{"compound": "amorphous InGaZnO_x (In/Ga/Zn molar ratio 3/2/1)", "system": "O atom (bonded to 2 In and 1 Zn; 3.96 Å from the defect) at an O vacancy holding one H (charge +1; as H on metal; the missing O was bonded to 1 In, 1 Ga and 2 Zn; nearest metals In at 2.0 Å, Zn at 2.1 Å, Zn at 2.3 Å, Ga at 2.5 Å and In at 3.6 Å)", "method": "HSE06 on r2SCAN geometries", "remark": "such values missed their lab check; a learned potential made the glass; includes a lasting rearrangement of the glass", "quadrupole coupling C_Q of ¹⁷O [MHz]": 4.20}
{"compound": "monoclinic β-Ga2O3 (C2/m) with 8.33% of the Ga atoms replaced by V (3.2×10²¹ cm⁻³)", "system": "neutral dopant in a periodic supercell, site coordinated by 6 O, undoped r2SCAN lattice parameters, without SOC", "method": "HSE06 on r2SCAN geometries", "remark": "not checked against measurements", "share of the conduction band edge on V [%]": 1.6, "spin splitting of the conduction band edge (minority minus majority) [eV]": 0.020}
{"compound": "atomic Si adsorbed on Si-terminated tetragonal MoSi2(112) precovered with 14.5 O per nm²", "system": "cell cross-section 1.24 nm^2", "method": "RPBE//rev-vdW-DF2", "remark": "the same calculation in rev-vdW-DF2 missed its lab check on clean surfaces; the surface itself rearranges; the layer rearranges into a higher form than its reference, and a lower one may exist; the layer has a lower arrangement that the search missed; may include a further rebuilding of the surface", "formation energy (against SiH4(g) and H2(g)) [eV]": 1.39, "change in adsorption energy from the clean surface (positive if weaker) [eV]": 1.37}
{"compound": "amorphous In-Zn-O with In:Zn = 1:3", "system": "In atom (bonded to 5 O; 3.36 Å from the defect) at an O vacancy (charge +2; the missing O was bonded to 2 In and 2 Zn; nearest metals Zn at 2.3 Å, Zn at 2.4 Å, In at 2.5 Å, In at 2.6 Å and Zn at 2.9 Å)", "method": "LAK on r2SCAN geometries", "remark": "such values missed their lab check, which had only other elements; a learned potential made the glass", "quadrupole coupling C_Q of ¹¹⁵In [MHz]": 176}
{"compound": "monoclinic zirconium oxide", "system": "Tc at the Zr position, total magnetic moment 3 μB for q = 0 and 2 μB for q = -1", "method": "DD-r2SCAN", "remark": "such values missed their lab check", "vertical emission energy if radiative (electron capture at charge 0) [eV]": 0.81, "vertical photoionization energy (electron release from charge -1) [eV]": 2.52}
{"compound": "ordered ZnSe0.25S0.75", "space_group": "P-43m", "system": "Te at the S position, ordered phase of the alloy", "method": "DD-RSH-CAM", "distance from the Te atom to its nearest neighbour, Se (charge +2) [Å]": 2.63, "displacement of the Te atom from the lattice site (charge +2) [Å]": 0.55, "distance from the Te atom to its nearest neighbour, Zn (charge +1) [Å]": 2.61, "displacement of the Te atom from the lattice site (charge +1) [Å]": 0.06, "distance from the Te atom to its nearest neighbour, Zn (charge 0) [Å]": 2.58, "displacement of the Te atom from the lattice site (charge 0) [Å]": 0.00}
{"compound": "gallium(III) nitride (GaN)", "system": "N–Fe defect pair (N_i–Fe_Ga), charge +2, spin 2, about C1 symmetry, nucleus: Ga with 4 N at 1.94 to 1.97 Å, 3.26 Å from the atom with the most spin", "method": "hybrid DFT (HSE06)", "remark": "may be spin-contaminated; the isotropic part lacks core polarization", "isotropic ⁶⁹Ga hyperfine coupling a [MHz]": 6.64, "axial ⁶⁹Ga hyperfine coupling b (A∥ = a + 2b) [MHz]": 1.45}
{"compound": "La at the Σ5 (210)[001] symmetric tilt grain boundary in bcc Mo", "system": "most stable site, one solute atom per 0.89 nm²", "method": "DFT (r2SCAN)", "shortest La-Mo distance from the solute [Å]": 2.76, "Bader charge of the La solute [e]": 0.83, "Voronoi volume of the La solute [Å³]": 20.0}
{"compound": "*Ta(CH3)3(NH)Cl2 + *H → *Ta(CH3)2(NH)Cl2 + *CH4 step over N-terminated ε-phase TaN(10-11)", "method": "harmonic transition-state theory on r2SCAN+rVV10//rev-vdW-DF2", "remark": "the same calculation in rev-vdW-DF2 missed its lab check on barriers; the path may rise further; a lower path, on which other bonds change too, may exist; only an estimate, as no saddle converged", "log10 of the forward rate constant in s⁻¹ (200 °C, per site at unit coverages)": -6.4, "log10 of the forward rate constant in s⁻¹ (300 °C, per site at unit coverages)": -2.8, "log10 of the forward rate constant in s⁻¹ (400 °C, per site at unit coverages)": -0.3, "log10 of the backward rate constant in s⁻¹ (300 °C, per site at unit coverages)": -12.0}
{"compound": "breakup of surface-bound Ti(CH3)Cl3 into surface-bound Ti(CH3)Cl2 and Cl fragments on (021)-oriented, Si-terminated C49 TiSi2 (crystal axes chosen so that a < c < b)", "method": "optB88-vdW//rev-vdW-DF2", "remark": "the same calculation in rev-vdW-DF2 missed its lab check; an adsorbed state has a lower form, perhaps behind a barrier; DFT didn't follow the whole path", "activation barrier from the adsorbed reactant [eV]": 0.14}
{"compound": "amorphous Hf2Si2O5N2", "system": "one He atom, at one cell's bottleneck, in a ring of 1 Hf, 5 Si, 4 N and 2 O atoms, centred 1.98 Å from the nearest atom of the undisturbed glass, closest contact He to O 2.17 Å", "method": "r2SCAN+rVV10", "remark": "a learned potential made the glass", "length of the hop over the barrier [Å]": 3.3, "largest net move of an atom of the glass in the hop over the barrier [Å]": 0.1, "barrier of that single hop from its shallower side (at coarser settings) [eV]": 0.28, "barrier of that single hop from its deeper side (at coarser settings) [eV]": 0.46}
{"compound": "rutile germanium oxide", "space_group": "P42/mnm", "system": "vacancy–Si defect pair (V_Ge–Si_Ge), charge -3, spin 1/2, about C1 symmetry, nucleus: O with 1 Si at 1.80 Å and 1 Ge at 1.93 Å, with the most spin", "method": "PBEsol on HSE06 geometries", "isotropic ¹⁷O hyperfine coupling a [MHz]": -26.8, "axial ¹⁷O hyperfine coupling b (A∥ = a + 2b) [MHz]": -91.8, "net spin on the atom (in its Voronoi cell) [electrons]": 0.604}